1. AlN (space group P63mc), wurtzite structure, in biaxial tension in (11-20), equal strains in the plane, free along its normal: r2SCAN length of the most stretched Al–N bond at 0% biaxial strain 1.887 Å, length of the most stretched Al–N bond at 0.8% biaxial strain 1.896 Å, length of the most stretched Al–N bond at 2% biaxial strain 1.911 Å, length of the most stretched Al–N bond at 4% biaxial strain 1.940 Å, length of the most stretched Al–N bond at 6% biaxial strain 1.971 Å, length of the most stretched Al–N bond at 8% biaxial strain 2.006 Å